Computed values

PBEsol+D3(BJ) predicts that Cd4SeTeS2 (Amm2, #38) (+1.6% biaxial strain in the (100) plane) (remark: doubtful: the gap is so narrow that the bands may be crossed or inverted) has a calculated smallest direct gap of 0.058 eV.

HSE06+D3 gives Sc$_{2}$CI$_{2}$ (P$\bar{3}$m1, No. 164) a calculated smallest direct gap of 1.978 eV.